Simulation summary

Q: What does DFT (PBE) give for tetragonal samarium osmium silicide (SmOsSi3) [I4mm, no. 107]?
A: The calculated density is 7.94 g/cm^3, the E_compound − E_competing phases is 5 meV/atom and the N(EF) is 0.37 per eV per atom.

Q: What does r2SCAN meta-GGA give for cubic Laves phase LaPt2?
A: The calculated density is 14.68 g/cm^3, the E_compound − E_competing phases is 10 meV/atom, the E_coh is 6.25 eV per atom and the N(EF) is 0.30 per eV per atom.

Task: estimate the r2SCAN+rVV10 result for tetragonal cesium iron telluride (CsFeTe2) [I-4m2, no. 119].
Answer: calculated density 5.26 g/cm^3 and E_coh 3.26 eV per atom

Task: estimate the DFT (PBE) result for SrNbN2 [R-3m] (no spin).
Answer: calculated density 6.47 g/cm^3, E_coh 5.73 eV per atom and N(EF) 0.47 per eV per atom

Q: What does r2SCAN+U give for orthorhombic iron chromium fluoride (FeCrF6) [Imma, no. 74]?
A: The calculated density is 2.72 g/cm^3.

Q: What does r2SCAN meta-GGA give for CaPtZn [F-43m]?
A: The calculated density is 7.46 g/cm^3, the E_coh is 3.69 eV per atom and the N(EF) is 0.41 per eV per atom.

Task: estimate the DFT (PBE) result for Cs2Te [P42/mnm] (no spin).
Answer: calculated density 2.94 g/cm^3 and E_coh 2.23 eV per atom
Experiment gives Cs2Te (Pnma) a density of 4.3 g/cm³ (pycnometric).

Task: estimate the r2SCAN+rVV10 result for orthorhombic francium copper neptunium telluride (FrCuNpTe3) [Cmmm, no. 65].
Answer: calculated density 7.01 g/cm^3 and E_compound − E_competing phases 10 meV/atom